When MnCo2Si in Fm-3m (on the lattice of MnRh2Si) is calculated with PBEsol, the bulk modulus is 87 GPa. We ran HSE06 on LuFeGe₂ in Cmcm, no. 63 (-4.5% (001) biaxial strain, out-of-plane dimension fixed) and found that its strain energy per atom is 55.87 meV/atom and its average in-plane stress (σxx + σyy)/2 (tensile > 0) is -13.16 GPa. When Co₂PtAl₄ in R3̄m, no. 166 is calculated with PBEsol, the enthalpy of formation is -0.6 eV/atom. When C10H16N2O3Te4 in C2/c is calculated with r2SCAN+D3(BJ), the crystallographic density Dx is 2.655 g/cc, the nearest-neighbor distance averaged over all atoms is 1.240 Å, the lattice constant a is 26.77 Å, the cell parameter along the b axis is 4.314 Å, the lattice parameter c is 16.14 Å and the β (conventional cell) is 104.0 °. When CuAgAl₂S₂Te₂ in C2, no. 5 (P1 ordering, 50% unlike pairs) is calculated with MACE-MPA-0 (machine-learned potential), the V/N is 25 Å3/atom. When MnFeSe₂ in P4̄m2, no. 115 (-1.5% [001] uniaxial strain) is calculated with rev-vdW-DF2, the net spin moment is 0.7 Bohr magnetons per atom. When KBe₂F₅ in C2, no. 5 is calculated with r2SCAN, the V/N is 13 Å3/atom. When AgAuS in Ima2 is calculated with vdW-DF-cx, the enthalpy of formation is 0.0 eV/atom. We ran HSE06 on Si₂Te in Cmcm, no. 63 (remark: doubtful: it includes the strain energy of another functional's geometry) and found that its enthalpy of formation is 0.0 eV/atom. We ran HSE06 on La₂Au₄Zn₂AlGa in C222, no. 21 (under +3.6% shear between [100] and [010]) and found that its strain energy per atom is 2.721 meV/atom and its shear stress is 1.117 GPa. When Pb2Hg2SeTe3 in Cm is calculated with HLE16, the mh* (harmonic average over directions) is 0.901 m_0. We ran PBEsol on CaBiSe2Br in C2/m (-1.5% biaxial strain in the (001) plane) and found that its mh* (harmonic average over directions) is 1.742 m_0, its strain energy per atom is 2.894 meV/atom and its average in-plane stress (σxx + σyy)/2 (tensile > 0) is -1.026 GPa.